Simulation summary

[r2SCAN] Hf2NiPd (C2/m): unscreened plasma energy of free electrons = 3.15 eV, least unscreened plasma energy over polarisations = 2.40 eV, lowest plasmon = 14.29 eV, plasmonic quality −ε1/ε2 at 633 nm = 0.08, sunlight absorbed by an opaque piece = 42 %, daylight through a 10 nm film = 28 %